Crystal, Space group, System, Method, Result
VMn2Ge, P4/mmm, "+2.4% biaxial strain in the (100) plane, other dimensions held", MACE-MPA-0 (machine-learned potential), "energy relative to the unstrained cell 15.84 meV/atom; mean in-plane stress, positive in tension 7.970 GPa"
rhombohedral H6SeSBr2, R3m, +1% biaxial strain in the (0001) plane, rev-vdW-DF2, "energy relative to the unstrained cell 0.278 meV/atom; mean in-plane stress, positive in tension 0.308 GPa"
orthorhombic Mg3TeSe2, Immm, +1% biaxial strain in the (010) plane, PET-OMat-S (machine-learned potential), "energy relative to the unstrained cell 1.565 meV/atom; mean in-plane stress, positive in tension 1.091 GPa"
rhombohedral cadmium zinc sulfide Cd4ZnS5, R3m, +0.8% biaxial strain in the (0001) plane, Stillinger-Weber (force field), "energy relative to the unstrained cell 1.370 meV/atom; mean in-plane stress, positive in tension 1.144 GPa"
tetragonal silver gold gallium selenide AgAuGa2Se4, I-4, +1.5% uniaxial strain along [100], SG4, "energy relative to the unstrained cell 0.558 meV/atom; uniaxial stress, positive in tension 0.516 GPa"
monoclinic CaOF, C2/m, +2.4% biaxial strain in the (001) plane, r2SCAN+rVV10, "energy relative to the unstrained cell 6.705 meV/atom; mean in-plane stress, positive in tension 3.368 GPa"
Chevrel-phase Mo3Te4, -, -1% uniaxial strain along [0001], PBEsol, "energy relative to the unstrained cell 0.245 meV/atom; uniaxial stress, positive in tension -0.307 GPa"
monoclinic copper mercury aluminum selenide CuHg2AlSe4, Cm, +2% uniaxial strain along [001], PET-MAD-S 1.6 (machine-learned potential), "energy relative to the unstrained cell 0.883 meV/atom; uniaxial stress, positive in tension -0.090 GPa"